First-principles data

HSE predicts that tetragonal MnFe2ZnN in #123 has a D(E) averaged from about 0.4 eV below to about 0.4 eV above E_F of 0.254 states/eV per atom, a spin polarization near the Fermi level of -55.01 % and a largest on-site spin moment of 3.485 μB.

vdW-DF2 predicts that TaVGe in Pnma has a D(E) averaged from about 0.4 eV below to about 0.4 eV above E_F of 0.476 states/eV per atom.